Within r2SCAN+SOC, TiNb5C3 [R3, #146] is found to have a DOS within ~0.2 eV of EF of 0.563 states/eV per atom.